According to WC, the (11-20) surface of Tl3Br2I (space group P-6m2) (9.1 Å slab) has a valence band maximum below the vacuum level of 5.14 eV.
At the LDA level, a 2D sheet of MoSSe (space group Cm) (4L) (remark: doubtful) shows a valence band maximum below the vacuum level of 5.38 eV.